{"compound": "ScGa(BO3)2", "space_group": "R-3", "method": "r²SCAN", "vibrational free energy at 50 K [meV atom⁻¹]": 102, "vibrational free energy at 100 K [meV atom⁻¹]": 101, "vibrational free energy at 200 K [meV atom⁻¹]": 96, "vibrational free energy at 298 K [meV atom⁻¹]": 86, "vibrational free energy at 600 K [meV atom⁻¹]": 24, "vibrational free energy at 1000 K [meV atom⁻¹]": -107}
{"compound": "HfTi2Pt4Sb4", "space_group": "#121", "method": "r²SCAN", "vibrational free energy at 50 K [meV atom⁻¹]": 28, "vibrational free energy at 100 K [meV atom⁻¹]": 23, "vibrational free energy at 200 K [meV atom⁻¹]": 3, "vibrational free energy at 298 K [meV atom⁻¹]": -29, "vibrational free energy at 600 K [meV atom⁻¹]": -170, "vibrational free energy at 1000 K [meV atom⁻¹]": -417}
{"compound": "Ca2BN2F", "space_group": "#62", "method": "r²SCAN", "vibrational free energy at 50 K [meV atom⁻¹]": 78, "vibrational free energy at 100 K [meV atom⁻¹]": 76, "vibrational free energy at 200 K [meV atom⁻¹]": 68, "vibrational free energy at 298 K [meV atom⁻¹]": 51, "vibrational free energy at 600 K [meV atom⁻¹]": -34, "vibrational free energy at 1000 K [meV atom⁻¹]": -201}
{"compound": "Hf3Ge", "space_group": "#86", "method": "r²SCAN", "vibrational free energy at 50 K [meV atom⁻¹]": 24, "vibrational free energy at 100 K [meV atom⁻¹]": 18, "vibrational free energy at 200 K [meV atom⁻¹]": -5, "vibrational free energy at 298 K [meV atom⁻¹]": -41, "vibrational free energy at 600 K [meV atom⁻¹]": -192, "vibrational free energy at 1000 K [meV atom⁻¹]": -454}
{"compound": "InSb2S4Cl", "space_group": "#12", "method": "r2SCAN+rVV10", "vibrational free energy at 50 K [meV atom⁻¹]": 32, "vibrational free energy at 100 K [meV atom⁻¹]": 27, "vibrational free energy at 200 K [meV atom⁻¹]": 7, "vibrational free energy at 298 K [meV atom⁻¹]": -24, "vibrational free energy at 600 K [meV atom⁻¹]": -162, "vibrational free energy at 1000 K [meV atom⁻¹]": -403}
{"compound": "LiHo3Ge2O8F2", "space_group": "#15", "method": "r²SCAN", "vibrational free energy at 50 K [meV atom⁻¹]": 64, "vibrational free energy at 100 K [meV atom⁻¹]": 63, "vibrational free energy at 200 K [meV atom⁻¹]": 53, "vibrational free energy at 298 K [meV atom⁻¹]": 35, "vibrational free energy at 600 K [meV atom⁻¹]": -56, "vibrational free energy at 1000 K [meV atom⁻¹]": -232}
{"compound": "ZnCrN2", "space_group": "#33", "method": "r²SCAN", "vibrational free energy at 50 K [meV atom⁻¹]": 69, "vibrational free energy at 100 K [meV atom⁻¹]": 68, "vibrational free energy at 200 K [meV atom⁻¹]": 60, "vibrational free energy at 298 K [meV atom⁻¹]": 44, "vibrational free energy at 600 K [meV atom⁻¹]": -39, "vibrational free energy at 1000 K [meV atom⁻¹]": -204}
{"compound": "Y2Zr2O7", "space_group": "Fd-3m", "method": "r²SCAN", "vibrational free energy at 50 K [meV atom⁻¹]": 60, "vibrational free energy at 100 K [meV atom⁻¹]": 58, "vibrational free energy at 200 K [meV atom⁻¹]": 48, "vibrational free energy at 298 K [meV atom⁻¹]": 29, "vibrational free energy at 600 K [meV atom⁻¹]": -66, "vibrational free energy at 1000 K [meV atom⁻¹]": -247}
{"compound": "K2PbNi(NO2)6", "space_group": "Fm-3", "method": "r2SCAN+U", "vibrational free energy at 50 K [meV atom⁻¹]": 84, "vibrational free energy at 100 K [meV atom⁻¹]": 81, "vibrational free energy at 200 K [meV atom⁻¹]": 67, "vibrational free energy at 298 K [meV atom⁻¹]": 44, "vibrational free energy at 600 K [meV atom⁻¹]": -57, "vibrational free energy at 1000 K [meV atom⁻¹]": -244}
{"compound": "Mg4NiO5", "space_group": "#12", "method": "r2SCAN+U", "vibrational free energy at 50 K [meV atom⁻¹]": 72, "vibrational free energy at 100 K [meV atom⁻¹]": 72, "vibrational free energy at 200 K [meV atom⁻¹]": 67, "vibrational free energy at 298 K [meV atom⁻¹]": 55, "vibrational free energy at 600 K [meV atom⁻¹]": -15, "vibrational free energy at 1000 K [meV atom⁻¹]": -163}
{"compound": "HfMo2", "space_group": "Fd-3m", "method": "r²SCAN", "vibrational free energy at 50 K [meV atom⁻¹]": 31, "vibrational free energy at 100 K [meV atom⁻¹]": 27, "vibrational free energy at 200 K [meV atom⁻¹]": 9, "vibrational free energy at 298 K [meV atom⁻¹]": -19, "vibrational free energy at 600 K [meV atom⁻¹]": -151, "vibrational free energy at 1000 K [meV atom⁻¹]": -385}
{"compound": "SrYO(BO3)", "space_group": "#62", "method": "r²SCAN", "vibrational free energy at 50 K [meV atom⁻¹]": 80, "vibrational free energy at 100 K [meV atom⁻¹]": 79, "vibrational free energy at 200 K [meV atom⁻¹]": 69, "vibrational free energy at 298 K [meV atom⁻¹]": 53, "vibrational free energy at 600 K [meV atom⁻¹]": -30, "vibrational free energy at 1000 K [meV atom⁻¹]": -194}